1. pristine Si<sub>0.5</sub>Ge<sub>0.5</sub>(100) with buckled dimers in a p(2×2) arrangement, surface Si atom (bonded to 2 Si and Ge, and to N of the adsorbate; 0.6 Å below the adsorbate-free surface's top heavy atom) beside intact adsorbed pyridine, coverage 0.82 per nm²: r²SCAN on r²SCAN+rVV10 geometries (remark: one random arrangement of the alloy) ground-state Bader charge of Si 0.33 e, Q<sub>Bader</sub> of Si (final state, incl. core-hole charge) -0.37 e